Computed values

## ZnAlPS (R3m), compare: mixture
PBEsol against the same mixture relaxed again results
energy in PBEsol above the mixture of its competing phases: -7 meV per atom

## Pd5Ga3 (Pbam), compare: mixture
PBEsol against the same mixture relaxed again results
energy in PBEsol above the mixture of its competing phases: 9 meV per atom

## BaZnOTe (P63mc), compare: mixture
PBEsol against the same mixture relaxed again results
energy in PBEsol above the mixture of its competing phases: -29 meV per atom